Computed values

## interface between BiCa and ZrO$_2$
DFT (r2SCAN) results
remark: a learned potential made the glass
work function of the parted electrode: 2.953 eV
unrelaxed work of separation: 2.021 J/m²

## MnPt(110) deposited on CaF$_2$(110)
r2SCAN+rVV10 results
shortest distance across: 2.22 Å
interface dipole: 2.24 eV

## P-421c Pd4S(100) on P-4m2 InGaP2(112) [zincblende (110)]
r2SCAN+rVV10 results
remark: this method failed a lab check: work of separation
work of separation: 2.68 J/m²

## CrB(111)/cubic ZnS(110) stack
r2SCAN+rVV10 with HSE06 band edges results
remark: this method failed a lab check: a barrier's change between two metals on one substrate
electron barrier: 0.95 eV
hole barrier: 2.45 eV

## Ca3W on amorphous HfO2
r2SCAN with HSE06 band edges results
remark: a learned potential made the glass; doubtful
hole barrier: 4.654 eV

## ScAl$_3$(100) deposited on PbBr$_2$(001)
r2SCAN+rVV10 results
shortest distance across: 2.64 Å
interface dipole: -0.13 eV

## ZrMo$_2$O$_8$(20-1) deposited on CdCl$_2$(0001)
r2SCAN+rVV10 results
work of separation: 0.18 J/m²
shortest distance across: 2.93 Å
interface dipole: 0.10 eV

## Cu$_2$ZnSiTe$_4$(001)/CaTe(100) heterostructure
r2SCAN+rVV10 with HSE06 band edges results
valence offset (film less substrate): 0.74 eV
conduction offset (film less substrate): -0.40 eV

## ZnO(10−10) with a CuZn(110) overlayer
r2SCAN+rVV10 results
remark: this method failed a lab check: a work of adhesion's change between two substrates
work of separation: 1.42 J/m²
work of adhesion (at most twice the metal's surface energy): 1.42 J/m²
contact angle: 97 degrees

## Si(100)/SmSF(001) heterostructure
r2SCAN+rVV10 with HSE06 band edges results
remark: 4f levels left out
valence offset (film less substrate): 1.90 eV
conduction offset (film less substrate): 0.98 eV

## P4/nmm LaOBr(001) on Fm-3m TiC(100)
r2SCAN+rVV10 results
remark: this method missed its lab check
electronic permittivity of the film along the normal: 4.27

## AuPb2 on 3C-SiC(001)
r2SCAN with HSE06 band edges results
remark: this method failed its lab check
electron barrier: 0.44 eV
hole barrier: 1.79 eV